Computed values

At the HSE06 (relaxed in HSE06) level, fluorine incorporated in place of oxygen in a low-density amorphous InGaZnO4 network (mass density 5.24 g/cm³) (first shell of the O site before the defect is introduced: Ga at 1.87 Å, In at 2.11 and 2.15 Å) (remark: a learned potential made the glass; not checked against measurements; one site in one model; it settled at another place or with other bonds) shows a Fermi level, counted upwards from the conduction band minimum, at which the ion takes two electrons and parts into a neutral O vacancy and a distant ion (charge +1) of 0.10 eV.